DFT results

Crystal & Case & Functional & Remark & Result \\
\hline
m-HfO2 & substitutional Ba impurity at the Hf site complexed with H in an interstitial position, total magnetic moment 1 μB for q = -2 and 0 μB for q = -3 & HISS & one charge is never the lowest (negative U); one vibration describes it poorly; such barriers missed their lab check, and real ones can be far lower & classical thermal barrier for electron capture from the 1D configuration-coordinate model, starting charge state -2 0.27 eV; Marcus barrier for electron capture in charge state -2 0.29 eV \\
monoclinic ZrO2 & substitutional Pt impurity at the Zr site, M_tot = 1 μ_B at q = -1, M_tot = 0 μ_B at q = -2, metastable state at q = -2 & DD-r2SCAN & one charge is never the lowest (negative U); the host also self-traps holes; such barriers missed their lab check, and real ones can be far lower & classical barrier for hole capture at charge state -2 (configuration-coordinate diagram) 2.30 eV; nonradiative hole capture barrier in the Marcus approximation, charge state -2 before capture 1.84 eV \\